overall reaction W(C6H6)2(g) + 2 SiH4(g) = WSi2(s) + 6 C2H2(g) + 4 H2(g)
functional: ωB97M(2) with measured sublimation enthalpies and rev-vdW-DF2's formation energy of the solid
remark: the same calculation in ωB97M-V missed its lab check
ΔH(298 K) of reaction: 9.84 eV

dissociative (e,2e) reaction of gas-phase MoOF3 leading to neutral MoF3 and the O⁺ ion
functional: r2SCAN-D4//ωB97X-D3(BJ)
remark: not checked against measurements
thermochemical onset at 0 K: 19.95 eV

CuAu-I Ga0.5Al0.5As, W on the Al site, chemically ordered alloy
functional: HSE06
zero-phonon line energy E_ZPL for capture of a hole by the defect with charge 0: 1.09 eV
relaxation energy for hole capture in charge state 0: 0.08 eV
emission maximum assuming radiative hole capture by a center of charge 0: 1.02 eV
emission linewidth at 300 K for hole capture by the 0 charge state: 0.15 eV

the reactant complex of the gas-phase reaction MoOCl4 + cyclo[OSiH2OSiH2OSiH2] → MoO(OSiH2OSiH2OSiH2Cl)Cl3, singlet; second reactant: a molecular model of a siloxane ring of three Si; surface modeled: silica
functional: ωB97X-D3(BJ)
entropy relative to the separated reactants at 298 K and 1 bar: -172.0 J/(mol K)
Hirshfeld charge of the first reactant fragment: 0.07 e

*CO2 → *CO + *O over Rh(211)
functional: RPBE//rev-vdW-DF2
remark: not checked against measurements
ΔE_rxn (species adsorbed separately): -1.05 eV

amorphous ternary oxide containing indium and gallium in a mole ratio of 3 to 1, In atom (neighbours O at 2.11, 2.14, 2.14, 2.23 and 2.25 Å; nearest metal In at 2.96 Å; 3.76 Å from the defect) at an O vacancy (charge +2; the missing O was bonded to 4 In and 1 Ga; nearest metals Ga at 2.2 Å, In at 2.2 Å, In at 2.4 Å, In at 2.5 Å and In at 2.6 Å)
functional: r2SCAN
remark: such values missed their lab check, which had only other elements; a learned potential made the glass; includes a lasting rearrangement of the glass; the sign means little, as η is near 1
quadrupole coupling constant C_Q of ¹¹⁵In: -204 MHz
asymmetry η_Q of the quadrupole coupling tensor: 0.95

MeOH adsorbed on amorphous SiO2 with 4.1 F per nm², coverage 0.69 per nm², intact
functional: r2SCAN+rVV10
remark: one small patch, and a learned potential made the glass; the surface is metastable, as it has a lower form
net QTAIM charge of the adsorbate: 0.01 e
change in vacuum level on adsorption: 0.02 eV

formation of the P(SH)2⁺/SH⁻ ion pair in electron collisions with free P(SH)3 molecules
functional: B2GP-PLYP-D3(BJ)//ωB97X-D3(BJ)
remark: not checked against measurements
thermochemical onset at 0 K: 7.69 eV

fcc-Cu(111)/rs-TiN(111)/fcc-Cu(111) with an N-terminated, 7-atomic-layer TiN film, bottom layer first, near-coincidence cell with 13, 9 and 13 surface unit cells, strain no more than 1%, twist angles between neighbouring crystals' close-packed directions θ_1 = 14°, θ_2 = 14°, leads mutually twinned
functional: PBEsol
remark: the same calculation in r2SCAN missed its lab check; an idealized interface
thermodynamic work of adhesion, upper copper on TiN: 2.19 J/m²

hydroxylated m-HfO2(-111) slab with 2.3 singly coordinated and 2.3 bridge-bonded OH groups per nm² of surface, O atom (in C9H24HfN3O3; bonded to H and O; donating an H bond to O) of the adsorbed product of the step O-Hf(NEtMe)3* + O3 → O-Hf(NEtMe)2(NMeCHMe-OOOH)* (earlier: Hf(NEtMe)4 binds at O-H and loses NEtMe as HNEtMe), surface concentration Γ = 0.76 nm⁻²
functional: PBEsol ΔSCF on r2SCAN+rVV10 geometries
remark: not checked against measurements; the product may have lower forms; less sure, as electrons probably drifted into a level that the hole pulls down
O 1s core-level shift (CLS) from O bonded to O in the free O3 molecule: -2.85 eV

bare Ru(0001) surface, reaction Hf(NMe2)4 → C8H23HfN4* + H* (by C-H scission; Hf(NMe2)4 = tetrakis(dimethylamido)hafnium) at a full inhibitor layer of pyridine (bound by pyridine → pyridine*; 2.5 per nm²), 1.57 nm² slab cell, gas phase at 10 Pa
functional: transition-state theory on r2SCAN+rVV10
remark: not checked against measurements; an unconfirmed saddle; assumes that the H is carried off; the inhibitors move aside, over an unknown barrier; with estimated vibrations
log10 of net reaction events per site per second at 150 °C, disregarding competing reactions: -6.6
log10 of net reaction events per site per second at 250 °C, disregarding competing reactions: -6.6
log10 of net reaction events per site per second at 350 °C, disregarding competing reactions: -6.6

gaseous RhI(CO)2, name: dicarbonyliodorhodium
functional: CCSD(T)//ωB97X-D3(BJ)
remark: not checked against measurements
IE_v: 8.82 eV
IP_ad: 8.80 eV
EA_adiab: 2.44 eV

the aqueous cleavage of the Si-N bond of Si(NH2)3-NHBH2 (a cluster model of SiBN) by HF with H3O⁺, 3 further explicit waters, etchant at 1 mol/L, its parts already together, associative path
functional: LC-ωPBE-D3(BJ)/SMD//B3LYP-D4
remark: this method missed its lab check
complexation free energy at 25 °C (reactant complex minus separated reactants): -32.1 kJ mol⁻¹
relative Gibbs energy of TS1 (Si-O formation, 25 °C, separated reactants taken as zero): -23.6 kJ mol⁻¹
ΔG for forming the first intermediate, an adduct, from the separate reactants at 25 °C: -50.7 kJ mol⁻¹
G_rel of intermediate 2 (adduct, 25 °C, reference: reactants at infinite separation): -98.0 kJ mol⁻¹
G_rel of the 3rd TS (2 H transfers, T = 25 °C, separated reactants as reference): -78.4 kJ mol⁻¹
Gibbs energy ΔG at 25 °C of the third intermediate (an adduct) referenced to infinitely separated reactants: -99.0 kJ mol⁻¹

the aqueous cleavage of the Si-N bond of Si(OH)3-NH2 (a cluster model of silicon nitride) by H2SO4, 3 further explicit waters, etchant at 1 mol/L, its parts already together, associative path
functional: LC-ωPBE-D3(BJ)/SMD//B3LYP-D4
remark: this method missed its lab check; in ωB97M-V/SMD it lies below a neighboring minimum, so is no barrier from that side
first transition-state free energy with respect to infinitely separated reactants (silicon–oxygen bond formation and hydrogen transfer, 25 °C): -19.4 kJ mol⁻¹

gas-phase reaction IrH(PF3)4 → IrH(PF3)3 + PF3
functional: a collision-limit estimate on ωB97M(2)//PBE0-D3(BJ) with Lindemann falloff
remark: not checked against measurements
log₁₀ k_ub (s⁻¹), upper bound at T = 300 °C and p(N2) = 100 Pa: 4.5

amorphous InGaZnO4 with a low mass density of 5.24 g cm⁻³, Ga atom (bonded to 4 O; 2.70 Å from the defect) at interstitial H (charge +1; as a hydroxyl; nearest metals Ga at 2.4 Å, Zn at 2.5 Å, Ga at 2.7 Å, Ga at 3.4 Å and Zn at 3.5 Å)
functional: LAK on r2SCAN geometries
remark: such values missed their lab check; a learned potential made the glass
⁷¹Ga quadrupole coupling constant (C_Q): -26.7 MHz